Computed values

We ran DD-RSH-CAM on N-site As (As_N) in Si2ON2 [Cmc21] and found that its displacement of As from the lattice site in charge state +4 is 1.75 angstrom. We ran r2SCAN+rVV10 on the reaction O-Ti(NMe2)3* + H2O → O-Ti(NMe2)2(OH)* + HNMe2 (co-reactant's ligand exchange; following O-H* + Ti(NMe2)4 → O-Ti(NMe2)3* + HNMe2; the grafted Ti is bonded to two O of the surface) on hydroxylated monoclinic ZrO2(-111), with 4.5 bridging OH per nm² (1.33 nm² cell) and found that its saddle-point distance R(H···N) of the bond formed in the reaction is 1.34 angstrom, its saddle-point distance R(Ti···O) of the bond formed in the reaction is 2.49 angstrom, its saddle-point distance R(O···H) of the bond broken in the reaction is 1.18 angstrom, its saddle-point distance R(Ti···N) of the bond broken in the reaction is 2.13 angstrom and its transition-state ν_imag (lower bound) is 897 1/cm. When a surface Co atom (bonded to 9 Co, and to Cl of the adsorbate; level with the adsorbate-free surface's top heavy atom; one of 11 alike) beside reacted SnCl4 (split into Sn (on Co) and 4 × Cl (on Co)) on adsorbate-free Co (0001) facet (coverage 1.19 × 10¹⁴ cm⁻²) is calculated with PBEsol ΔSCF on r2SCAN+rVV10 geometries (remark: its lab check passed, but had no case like this; its calibration, in a metal, may not carry over; other products may be lower; about the mean of a spin-split line), the Co 2p3/2 core-level binding energy (CLBE, Fermi-level reference, aligned to one measured peak) is 778.13 eV. We ran HSE06 on r2SCAN geometries on a Zn atom (bonded to 4 O at 1.88 to 2.14 Å) in amorphous In-Zn oxide (In:Zn = 1:1) (defect-free, quenched sample 5) (remark: such values missed their lab check; a learned potential made the glass) and found that its ⁶⁷Zn C_Q is 26.9 MHz. When an In atom (neighbours O at 2.03, 2.07, 2.15, 2.22 and 2.27 Å; nearest metal Ga at 3.01 Å; 2.2 Å from the defect) at an O vacancy (charge +2; the missing O was bonded to 1 In, 1 Ga and 1 Zn; nearest metals Zn at 1.9 Å, In at 2.2 Å, Zn at 2.5 Å, Ga at 3.1 Å and Zn at 3.4 Å) in amorphous InGaZnO4 quenched at 270 K/ps is calculated with HSE06 on r2SCAN geometries (remark: such values missed their lab check, which had only other elements; a learned potential made the glass; includes a lasting rearrangement of the glass; the sign means little, as η is near 1), the indium-115 quadrupolar coupling C_Q is -289 MHz and the asymmetry parameter of the nuclear quadrupole interaction is 0.99. When substitutional Ge on the P site at the In-core 30° Shockley partial in InP (indium phosphide) [F-43m] (Burgers vector 1/6⟨112⟩, line along ⟨110⟩, glide plane (111), core structure: glide set, with its core atoms paired along the line, one defect per 16.7 Å of line) is calculated with DFT (r2SCAN) (remark: not checked against measurements), the charge transition level ε(0/-1) in the bulk, relative to the VBM is 0.12 eV. When the band of the bend of NH bonded to Hf and Si (one mode per cell) at the reacting site after the step N-H* + HfCl4 → N-HfCl3* + HCl on β-Si3N4(10-10) with 4.5 NH2 and 4.5 NH per nm² (1.3 nm² cell) is calculated with r2SCAN+rVV10 (remark: not checked against measurements; the product may have lower forms), the out-of-plane IR intensity per cell is 86 km/mol. When Si at the Hf site near the interface of orthorhombic Hf0.5Zr0.5O2(100) on a-SiO2 (distance into orthorhombic Hf0.5Zr0.5O2 from interface 1: 6.3 Å, site with 7 O bonds) is calculated with hybrid DFT (HSE06) (remark: one site in one model; this method missed its lab check), the isotropic 29Si hyperfine parameter at the most spin-polarized atom in charge state -1 is -1654.8 MHz. We ran transition-state theory on r2SCAN+rVV10 on the reaction O-H* + O-Zr(C5H5)(NMe2)2* → (O)2Zr(C5H5)(NMe2)* + HNMe2 (later ligand exchange; following O-H* + ZrCp(NMe2)3 → O-Zr(C5H5)(NMe2)2* + HNMe2; the grafted Zr is bonded to one O and one OH of the surface) on hydroxylated h-La2O3(0001) with 10.0 OH/nm² (1.20 nm² supercell) (remark: this method missed its lab check on barriers; may be largely strain; other bonds change too; the products lie above the transition state) and found that its log10 kIS→TS (k in s⁻¹, IS = start of the path) at 100 °C is 11.1, its log10 kIS→TS (k in s⁻¹, IS = start of the path) at 200 °C is 11.5, its log10 kIS→TS (k in s⁻¹, IS = start of the path) at 300 °C is 11.8 and its log10 kIS→TS (k in s⁻¹, IS = start of the path) at 400 °C is 11.9. When Al-site Hf (Hf_Al) in Al4Sb3As [P-43m] (ordered phase of the alloy) is calculated with hybrid DFT (HSE06), the shortest Hf–As bond length, q = +1 is 2.63 angstrom and the displacement of Hf from the lattice site in charge state +1 is 0.11 angstrom. We ran RPBE//rev-vdW-DF2 on the splitting of surface-bound NO into adsorbed nitrogen and oxygen atoms on Pt(111) (remark: not checked against measurements) and found that its ΔrE for separately adsorbed species is 0.26 eV. When Cl out-diffusion at the Al/Rh-terminated RhAl(110) surface (Cl at 1.3 atoms/nm², initial state the most stable site 2.15–4.3 Å beneath the surface, final state the most stable surface site) is calculated with BEEF-vdW on rescaled rev-vdW-DF2 geometries (remark: not checked against measurements; the saddle leads to a state with a displaced host atom; not the effective barrier, as the route passes a lower minimum that would trap the atom), the transition-state energy relative to the initial state, excluding zero-point energy is 0.01 eV. We ran PBEsol on HSE06 geometries on B-site Cr (Cr_B) in c-BN (charge +1, spin 1, about Td symmetry, nucleus: Cr with 4 N at 1.77 Å, part of the defect and with the most spin) (remark: not checked against measurements) and found that its CQ(⁵³Cr) is 0.00 MHz. We ran hybrid DFT (HSE06) on defect complex of C_O and H near the interface of amorphous Al2O3 on amorphous InGaZnO4 (1.2 Å into the a-InGaZnO4 from interface 1) (remark: one site in one model; one charge is only metastable; the glass itself may hold the carrier; the passivant doesn't stay bonded at the defect; includes a wider rearrangement of the stack; its depth differs with its charge; this method missed its lab check) and found that its ε(+5/+1) − E_VBM, a-InGaZnO4 is 3.08 eV and its ε(+1/-1) − E_VBM, a-InGaZnO4 is 3.35 eV. We ran rev-vdW-DF2 on the reaction Ti(N(CH3)2)2Cl2* → Ti(N(CH3)2)Cl2* + N(CH3)2* on Al-terminated Al3Ti(110) precovered with 7.1 CH3 per nm² (supercell area of 1.4 nm²) (remark: this method missed its lab check on clean surfaces' barriers; the layer has a lower arrangement that the search missed; the layer rearranges into a higher form than its reference, and a lower one may exist; the search may have missed a lower arrangement of the layer; the layer is metastable; only an estimate, as no saddle converged; it binds differently on the clean surface) and found that its transition-state destabilisation relative to the clean surface, both energies referenced to the gas (positive = less stable) is 4.10 eV. We ran r2SCAN+rVV10 on a (001)-oriented polar orthorhombic Hf0.5Zr0.5O2 film (space group Pca2_1) between two short-circuited RuAl(110) electrodes (8 cation planes thick, ordered alloy, CsCl-type RuAl strained to fit the film, abrupt single-domain model, polarization counted from cubic fluorite, with 1/2 H added for each outermost cation at its top interface, polarized toward the top interface, planes counted from the interface that the polarization points away from) (remark: not checked against measurements) and found that its layer-resolved density of states at EF for cation layer 1 is 0.060 per eV per cation, its layer-resolved density of states at EF for cation layer 2 is 0.0030 per eV per cation, its layer-resolved density of states at EF for cation layer 3 is 0.00024 per eV per cation, its layer-resolved density of states at EF for cation layer 4 is 1.8e-05 per eV per cation, its layer-resolved density of states at EF for cation layer 5 is 3.2e-05 per eV per cation and its layer-resolved density of states at EF for cation layer 6 is 0.00039 per eV per cation. When wurtzite CdS (P6₃mc) in which Ga replaces 6.25% of the Cd atoms, a dopant density of 1.2×10²¹ cm⁻³ (periodically repeated neutral impurity, at the pure host's r2SCAN+rVV10 lattice constants, SOC not included) is calculated with TASK on r2SCAN geometries (remark: the same calculation in HSE06 missed its lab check), the c-axis electron conductivity mass of the pristine host under equivalent rigid-band n-type doping is 0.495 m0 and the m_opt,⊥c (undoped host, RBA, matched electron concentration) is 0.549 m0. When one N2 molecule in amorphous-phase Nb2O5 (at one cell's bottleneck, in a ring of 7 Nb and 7 O atoms, centred 1.93 Å from the nearest atom of the undisturbed glass, closest contact N to O 2.31 Å) is calculated with transition-state theory on r2SCAN+rVV10 (remark: not checked against measurements; a learned potential made the glass; bonds of the glass change; uncertain by an order of magnitude or more; a real film may be far more permeable), the decadic logarithm of the gas permeability coefficient in mol·m⁻¹·s⁻¹·Pa⁻¹ for that cell at infinite dilution and 25 °C is -49.8, the decadic logarithm of the gas permeability coefficient in mol·m⁻¹·s⁻¹·Pa⁻¹ for that cell at infinite dilution and 200 °C is -37.1 and the decadic logarithm of the gas permeability coefficient in mol·m⁻¹·s⁻¹·Pa⁻¹ for that cell at infinite dilution and 400 °C is -30.7. When the recoil ejection of Hf from the surface of hydroxylated monoclinic HfO2(001), with 7.6 bridging OH per nm², then modified (OH replaced by F: 0.9 per nm²) (kick along the outward normal to the Hf atom, which has 5 Hf-O and 1 Hf-F bonds to the surface and lies 1.75 Å below the highest atom, 1.06 nm² cell at 0 K, one trajectory after a recoil of 17.22 eV, the departing fragment being the kicked atoms with any ligands that hung on them, less any that have broken away) is calculated with r2SCAN molecular dynamics (remark: may be off, as the trajectory didn't conserve energy well), the normal-component kinetic energy of the leaving fragment at 135.95 fs is 1.30 eV, the normal-component kinetic energy of the leaving fragment at 174.29 fs is 1.55 eV, the normal-component kinetic energy of the leaving fragment at 211.62 fs is 1.74 eV and the normal-component kinetic energy of the leaving fragment at 248.35 fs is 1.46 eV. We ran B3LYP-D4/C-PCM on the second transition state in the aqueous oxidation of the Si-Si bond of SiHF2-SiH3 (a cluster model of silicon) by H2SO5 (3 further explicit waters, etchant at 1 mol/L, its parts already together, multistep oxidation; at this point: Si-O forms, Si-Si breaks, O-O breaks and H transfer) and found that its r(Si–Si_leaving) is 2.416 angstrom and its imaginary frequency (absolute value) is 401 1/cm. When a shorted capacitor of wurtzite AlN (0001) between W(110) electrodes (8 cation planes thick, bcc W strained to fit the film, abrupt single-domain model, polarized from bottom to top, with one N vacancy in the layer of cation plane 6 from the bottom, one per 42 Å², neutral cell, planes counted from the interface that the polarization points away from) is calculated with r2SCAN+rVV10 (remark: not checked against measurements), the shift of the local bands in cation layer 1 caused by the defect, measured from the Fermi energy is -0.10 eV, the shift of the local bands in cation layer 2 caused by the defect, measured from the Fermi energy is -0.46 eV, the shift of the local bands in cation layer 3 caused by the defect, measured from the Fermi energy is -0.82 eV, the shift of the local bands in cation layer 4 caused by the defect, measured from the Fermi energy is -1.20 eV, the shift of the local bands in cation layer 5 caused by the defect, measured from the Fermi energy is -1.56 eV and the shift of the local bands in cation layer 6 caused by the defect, measured from the Fermi energy is -1.80 eV. When a shorted capacitor of tetragonal (P42/nmc) ZrO2 (100) between RuAl(110) electrodes (8 cation planes thick, clamped to the polar phase's lattice, pseudocubic indices, fourfold axis in the plane along the polar phase's long axis, CsCl-type RuAl strained to fit the film, abrupt single-domain model) is calculated with HSE06 band edges on the r2SCAN+rVV10 line-up (remark: this method missed its lab check), the conduction band offset from the electrode Fermi level, mean of both interfaces is 1.56 eV and the mean VBO of the two electrode interfaces (EF − EV) is 4.19 eV. We ran optB88-vdW//rev-vdW-DF2 on AlBrI adsorbed on Al-terminated D023-ZrAl3(110) (remark: the same calculation in rev-vdW-DF2 missed its lab check) and found that its E_f (vs. Al(s), HBr(g), HI(g), H2(g)) is -3.71 eV. When an ordered monolayer of the alcohol C4H10O (R-OH → RO* + H*, R = butyl, H* on a surface anion) on pristine (10-10) face of AlN (2.59 molecules/nm², 2 per cell) is calculated with optB88-vdW on rev-vdW-DF2 geometries (remark: this kind of calculation missed its lab check; such changes were mostly too negative), the vacuum level shift ΔE_vac on coating, excluding band bending is -1.14 eV.